{"compound": "orthorhombic CuAu6V", "space_group": "Pmmm", "system": "platinum substituting for copper, site fraction 1/4", "method": "hybrid DFT (HSE06)", "remark": "doubtful: it includes the strain energy of another functional's geometry", "substitution energy E_sub [eV]": 0.0}
{"compound": "U3Si", "space_group": "I4/mcm", "system": "(101) surface, 9.7 Å film", "method": "DFT (r2SCAN)", "γ_surf [J/m^2]": 1.7}
{"compound": "tetragonal SnAg", "space_group": "I4/m", "system": "(100) slab, film thickness 10.6 Å", "method": "GAM", "near-Fermi-level density of states (DOS, window half-width ≈ 0.2 eV) [states/eV per atom]": 0.463}
{"compound": "Pb2CdSnTe4", "space_group": "R3m", "system": "(11-20) surface, 4.5 Å film", "method": "hybrid DFT (HSE06)", "EA [eV]": 3.6}
{"compound": "monoclinic AuKRbP", "space_group": "P2_1/m", "system": "zinc substituting for gold, site fraction 1/8", "method": "PET-MAD-S 1.6 (machine-learned potential)", "substitution energy E_sub [eV]": 0.4}
{"compound": "InGaSTe", "space_group": "R3m", "system": "sheet, 3 layers", "method": "DFT (LDA)", "remark": "doubtful", "IP [eV]": 6.1}
{"compound": "Zn4SnPbGe2As8", "space_group": "C2", "method": "hybrid DFT (HSE06)", "CBM effective mass [m_e]": 0.04}
{"compound": "CdHgZn3Te5", "space_group": "Cm", "system": "neutral Hg interstitial, 30-atom cell", "method": "hybrid DFT (HSE06)", "calculated largest energy gap near the Fermi level [eV]": 0.741, "calculated energy of the lowest unoccupied state relative to the highest occupied state [eV]": 0.741}
{"compound": "monoclinic IrK2O4", "space_group": "C2/m", "system": "(001) slab, film thickness 11.6 Å", "method": "DFT (r2SCAN)", "average nearest-neighbour interatomic distance [Å]": 2.112, "slab thickness d between the centres of the outermost atoms [Å]": 9.312, "shortest interatomic distance [Å]": 1.813}
{"compound": "orthorhombic InAg3Mg2", "space_group": "Cmmm", "system": "(010) slab, film thickness 6.9 Å", "method": "DFT (LDA)", "near-Fermi-level density of states (DOS, window half-width ≈ 0.2 eV) [states/eV per atom]": 0.357}
{"compound": "hexagonal GaAl5Ag12", "space_group": "P-62m", "method": "PET-OMat-S (machine-learned potential)", "average volume per atom [Å^3/atom]": 17}
{"compound": "tetragonal CoRuLaB2", "space_group": "I-4m2", "system": "(100) slab, film thickness 7.5 Å", "method": "DFT-PBEsol", "γ_surf [J/m^2]": 2.3}
{"compound": "monoclinic Co3Fe5B8", "space_group": "Cm", "method": "hybrid DFT (HSE06)", "near-Fermi-level density of states (DOS, window half-width ≈ 0.4 eV) [states/eV per atom]": 0.230, "spin polarization near the Fermi level [%]": -21.42, "maximum spin magnetic moment on a single atom [Bohr magnetons]": 2.687}
{"compound": "Ti5VGa6", "space_group": "Immm", "system": "(001) surface, 11.7 Å film", "method": "PET-OMat-S (machine-learned potential)", "γ_surf [J/m^2]": 1.3}
{"compound": "hexagonal ZnSc3N2", "space_group": "P6_3/mmc", "system": "cadmium substituting for zinc, site fraction 1/8", "method": "DFT (r2SCAN)", "substitution energy E_sub [eV]": -0.1}
{"compound": "RhSb", "space_group": "Pnma", "system": "(001) surface, 12.6 Å film", "method": "r²SCAN+SOC", "near-Fermi-level density of states (DOS, window half-width ≈ 0.2 eV) [states/eV per atom]": 0.396}